Al<sub>2</sub>MgN<sub>4</sub>Si (space group P2<sub>1</sub>) by Boltzmann equation in r2SCAN+rVV10 => ratio of coherence conductivity κ<sub>c</sub> to total lattice thermal conductivity κ<sub>L</sub> at 300 K (BTE with the r2SCAN functional) 0.75 %, r2SCAN Boltzmann-transport lattice thermal conductivity anisotropy (highest/lowest direction) at 300 K 1.24, vdW-corrected r2SCAN phonon thermal conductivity κ<sub>ph</sub> in the direction of poorest heat conduction at 300 K 84.2 W/(m K), mean relative phonon linewidth at 300 K (BTE, r2SCAN) 0.28 %, κ<sub>l</sub>,avg (300 K, phonon BTE, r2SCAN) 96.40 W/(m K)
BiGeHf<sub>2</sub>Pt<sub>3</sub>ScSn (space group Imm2) by r²SCAN => E<sub>form</sub> -1.05 eV per atom